First-principles data

With r2SCAN+rVV10, we obtain for Nb adatom on a free-standing 1T-PtS2 monolayer with a nearest-neighbour S divacancy across the layer, one vacancy in the top and one in the bottom face (remark: not checked against measurements; may not be converged; the empty opening is metastable; at its deepest site the atom has taken the place of one Pt, which it pushed off; a lower state that displaces an atom of the sheet isn't counted) a barrier to pass through the sheet from its deepest site of 1.56 eV. Calculations on one Mo atom on free-standing monolayer 1T-SnS2 with one S vacancy in the upper face with r2SCAN+rVV10 (remark: not checked against measurements) yield a barrier to pass through the sheet from its deepest site of 2.24 eV. With rev-vdW-DF2 on r2SCAN+rVV10 geometries, we obtain for one Hf atom on free-standing monolayer 1T-TiS2 with two S vacancies, one in each face and as close as they can be (remark: not checked against measurements; the empty opening is metastable; at its deepest site the atom has taken the place of one Ti, which it pushed off; a lower state that displaces an atom of the sheet isn't counted) a barrier to pass through the sheet from its deepest site of 1.40 eV. With HSE06+rVV10 on r2SCAN+rVV10 geometries, we obtain for Bi adatom on freestanding 1H-MoS2 (monolayer) with one Mo atom substituted by Re (remark: not checked against measurements; assumes that the spin changes freely) a barrier to pass through the sheet from its deepest site of 6.07 eV. Calculations on Au single atom + V_Te(top) + V_Te(bottom), same column, in free-standing 1H-MoTe2 monolayer with HSE06+rVV10 on r2SCAN+rVV10 geometries (remark: not checked against measurements; leaving the opening costs more; at its deepest site the atom has taken the place of one Mo, which it pushed off) yield a barrier to pass through the sheet from its deepest site of 0.69 eV. Calculations on one O atom on a suspended h-BN monolayer with a N-centred tetravacancy (the N and its three nearest neighbours removed) with rev-vdW-DF2 on r2SCAN+rVV10 geometries (remark: r2SCAN+rVV10 missed the one such barrier measured; bonds of the sheet break open; only between two bound sites, not for getting free; leaving the opening costs more; partly strain, at r2SCAN+rVV10's lattice constant; this method shows no barrier at that structure) yield a barrier to pass through the sheet from its deepest site of -0.04 eV.